DFT results

Task: estimate the BEEF-vdW result for hexagonal Mn4HgGaC2 (P-6m2, No. 187).
Answer: cell volume per atom 12.2 Å3/atom

Task: estimate the EAM (force field) result for tetragonal Zr6Co4AgAu (I4/mmm, No. 139) (+0.5% uniaxial strain along [001]).
Answer: cell volume per atom 17.7 Å3/atom

Q: What does r²SCAN+D3(BJ) give for triclinic Hg3GeO4 (P1, No. 1) (+0.75% biaxial strain in the (100) plane)?
A: The cell volume per atom is 17.5 Å3/atom.

Q: What does r2SCAN meta-GGA give for rhombohedral YSc2In2N5 (R3m, No. 160)?
A: The cell volume per atom is 12.6 Å3/atom.

Q: What does PET-MAD-S 1.6 (machine-learned potential) give for monoclinic Pb6SSe2Te3 (C2/m, No. 12)?
A: The cell volume per atom is 31.8 Å3/atom.

Q: What does BEEF-vdW give for trigonal Ti2Ni4ZnAl (P-3m1, No. 164) (-3.6% uniaxial strain along [1-100])?
A: The cell volume per atom is 13.4 Å3/atom.

Task: estimate the rVV10 result for TiSn3SSe7 (P3m1) (-0.75% biaxial strain in the (0001) plane).
Answer: cell volume per atom 25.4 Å3/atom

Task: estimate the PET-MAD-S 1.6 (machine-learned potential) result for monoclinic Sc2AlGaN4 (Pm, No. 6) (at 10 GPa).
Answer: cell volume per atom 11.4 Å3/atom